Simulation summary

crystal, space group, method, result
Ca1 Ge4 In3, "I-4m2, tetragonal", r²SCAN, density ρ 5.12 g cm⁻³; E_compound − E_competing phases 165 meV atom⁻¹; energy of cohesion 3.16 eV atom⁻¹; D(EF) 0.43 per eV per atom
Ru2VO6, Pc, r2SCAN+U, density ρ 6.31 g cm⁻³; E_compound − E_competing phases 3 meV atom⁻¹